DFT results

Task: estimate the r²SCAN result for CsPd2As2 (C2/m, #12).
Answer: resistivity at 300 K 52.3 μΩ cm